Calculated properties

Within PET-OMAD-S (machine-learned potential), CuSn2 (Fm-3m) is found to have a modulus of rigidity (Hill average) of 16.26 GPa, an isotropic Young's modulus in the Voigt–Reuss–Hill (VRH) scheme of 45.37 GPa, an elastic stiffness constant C11 of 113.2 GPa, an elastic stiffness constant C12 of 51.72 GPa, an elastic stiffness constant C44 of 10.30 GPa and a ν_H of 0.395.